{"compound": "black elemental phosphorus", "space_group": "No. 64", "system": "point defect C_P, 1/24 substitution", "method": "r2SCAN+D3(BJ)", "calculated E_LUMO − E_HOMO [eV]": 0.000}
{"compound": "β-dimagnesium silicide", "system": "point defect Pt_Mg, 1/16 substitution", "method": "HSE06", "calculated E_LUMO − E_HOMO [eV]": 0.000}
{"compound": "Sb2Se2Te", "space_group": "No. 160", "system": "point defect Re_Sb (next to 6 Se), 25% Re doping", "method": "HSE06", "calculated E_LUMO − E_HOMO [eV]": 0.000}
{"compound": "neptunium hexaboride", "space_group": "No. 123", "method": "PBEsol+SOC", "calculated E_LUMO − E_HOMO [eV]": 0.000}
{"compound": "ordered Zr0.5Ti0.5GeTe", "space_group": "No. 99", "method": "vdW-DF3-opt2", "calculated E_LUMO − E_HOMO [eV]": 0.000}
{"compound": "Sn12Sr3PSe14", "space_group": "No. 5", "method": "PBEsol", "calculated E_LUMO − E_HOMO [eV]": 0.000, "calculated maximum gap around the Fermi energy [eV]": 0.247}
{"compound": "Hg3SSeTe", "space_group": "Imm2", "system": "neutral Se-on-Te antisite, 30-atom cell", "method": "PBEsol", "calculated E_LUMO − E_HOMO [eV]": 0.000}
{"compound": "SnCdPb2S4", "space_group": "No. 25", "method": "rev-vdW-DF2", "calculated E_LUMO − E_HOMO [eV]": 0.000}
{"compound": "InGa6As7", "space_group": "Imm2", "system": "Sn substituting for As (site 4 of 4), 1 in 14", "method": "HSE06", "calculated E_LUMO − E_HOMO [eV]": 0.000}
{"compound": "ordered In0.6Al0.4N", "space_group": "No. 119", "system": "point defect V_Al[0], periodic cell with 50 atoms", "method": "HSE06", "calculated E_LUMO − E_HOMO [eV]": 0.653, "total spin moment m_s of the cell [μ_B]": 3, "highest spin moment of any atom [μ_B]": 0.540}
{"compound": "GaZn2LiSe4", "space_group": "No. 121", "system": "point defect Sn_Ga, 1/4 substitution", "method": "r2SCAN", "calculated E_LUMO − E_HOMO [eV]": 0.000}
{"compound": "D4-ordered silver antimony ditelluride", "system": "point defect Cl_Te, 6.25% Cl doping", "method": "HSE06", "calculated E_LUMO − E_HOMO [eV]": 0.000}
{"compound": "ordered Hf0.5Ti0.5SSe", "space_group": "No. 156", "system": "point defect N_S (site 2 of 4), 1/12 substitution", "method": "GAM", "calculated E_LUMO − E_HOMO [eV]": 0.000}
{"compound": "AlCoMn2", "space_group": "No. 216", "system": "point defect Cu_Co, 25% Cu doping", "method": "HSE06", "calculated E_LUMO − E_HOMO [eV]": 0.000, "total spin moment m_s of the cell [μ_B]": 34, "highest spin moment of any atom [μ_B]": 3.945}
{"compound": "Mg3MnN3", "space_group": "Cmcm", "system": "neutral Mn vacancy, 28-atom cell", "method": "HSE06", "calculated E_LUMO − E_HOMO [eV]": 1.521, "total spin moment m_s of the cell [μ_B]": 1, "highest spin moment of any atom [μ_B]": 0.969}
{"compound": "Zn2SrP2", "space_group": "No. 139", "system": "point defect Cu_Zn, 1/10 substitution", "method": "LDA", "calculated E_LUMO − E_HOMO [eV]": 0.000}
{"compound": "Han purple (BaCuSi2O6)", "space_group": "No. 139", "system": "point defect H_i[0], periodic cell with 40 atoms", "method": "HSE06", "calculated E_LUMO − E_HOMO [eV]": 2.453, "total spin moment m_s of the cell [μ_B]": 5, "highest spin moment of any atom [μ_B]": 0.913}
{"compound": "MgP2", "space_group": "No. 96", "system": "point defect Te_P (site 1 of 2), 1/32 substitution", "method": "HSE06", "calculated E_LUMO − E_HOMO [eV]": 0.000}
{"compound": "MnTe2S6", "space_group": "No. 12", "system": "point defect Mn_Te[0], periodic cell with 27 atoms", "method": "LDA", "calculated E_LUMO − E_HOMO [eV]": 0.195}
{"compound": "ordered Sn0.375Ge0.4375Si0.1875", "space_group": "No. 6", "system": "point defect Sn_Ge[0] (site 2 of 7), periodic cell with 32 atoms", "method": "r2SCAN", "calculated E_LUMO − E_HOMO [eV]": 0.000}
{"compound": "Bi2Si3O9", "space_group": "P63/m", "system": "Fe substituting for Si, 1 in 6", "method": "GW (G₀W₀@r2SCAN)", "calculated E_LUMO − E_HOMO [eV]": 2.378}
{"compound": "2H-tungsten telluride", "space_group": "No. 194", "system": "point defect Mg_W, 1/8 substitution", "method": "HSE06", "calculated E_LUMO − E_HOMO [eV]": 0.000}
{"compound": "SnGe5Si8", "space_group": "Cm", "system": "neutral Si vacancy (site 5 of 8), 28-atom cell", "method": "HSE06", "calculated E_LUMO − E_HOMO [eV]": 0.000}
{"compound": "In4NP2As", "space_group": "No. 1", "method": "AM05", "calculated E_LUMO − E_HOMO [eV]": 0.000}
{"compound": "BiInO4", "space_group": "No. 65", "method": "PBEsol", "remark": "doubtful: the k-points may have missed a band edge, or a crossing of bands", "calculated E_LUMO − E_HOMO [eV]": 0.154}
{"compound": "zircon-type LuVO4", "space_group": "I41/amd", "system": "W substituting for Lu, 25% W", "method": "DSH", "calculated E_LUMO − E_HOMO [eV]": 2.792, "total spin moment m_s of the cell [μ_B]": 3, "highest spin moment of any atom [μ_B]": 1.563}
{"compound": "vanadium(IV) selenide", "system": "point defect I_Se in a sheet, 7.14% I doping", "method": "PBEsol", "calculated E_LUMO − E_HOMO [eV]": 0.000}
{"compound": "In6P2AsSb3", "space_group": "No. 6", "system": "point defect Te_Sb (site 3 of 3), 1/6 substitution", "method": "PBEsol", "calculated E_LUMO − E_HOMO [eV]": 0.000}
{"compound": "HfTeH2", "space_group": "No. 160", "method": "PBEsol", "calculated E_LUMO − E_HOMO [eV]": 0.121}
{"compound": "GaIn6As6Sb", "space_group": "No. 1", "method": "PBEsol", "calculated E_LUMO − E_HOMO [eV]": 0.000}
{"compound": "Al3GaIn2Sb6", "space_group": "No. 156", "method": "PBEsol", "calculated E_LUMO − E_HOMO [eV]": 0.038}
{"compound": "InCd3ScO6", "space_group": "No. 160", "system": "point defect Zn_In, 1/4 substitution", "method": "HISS", "calculated E_LUMO − E_HOMO [eV]": 0.000, "total spin moment m_s of the cell [μ_B]": 1}